{"formula": "Ge₆SSe₃Te₂", "sg": "P3m1, no. 156", "case": "+2% biaxial strain parallel to (0001)", "xc": "HSE06", "cell volume per atom [A^3/atom]": 25}